Calculated properties

Compound	Symmetry	System	Method	Formation energy with respect to competing phases (LDA) [meV atom⁻¹]
CaPd2As2	I4/mmm	compare: mixture	LDA against the same mixture	12
CaF₆NaSc	P3	compare: mixture	LDA against the same mixture	-8
CdNi₃Zn₂	P4/mmm	compare: mixture	LDA against the same mixture	18
LaAg2In	Fm-3m	compare: mixture	LDA against the same mixture	14
NiSi₄	P-3m1	compare: mixture	LDA against the same mixture	148
IrMo₆Si	Pm-3	compare: mixture	LDA against the same mixture	28
P₇Zr₈	Fm-3m	compare: mixture	LDA against the same mixture	98
Nd₃Sb₅Zr	P6₃/mcm	compare: mixture	LDA against the same mixture	-5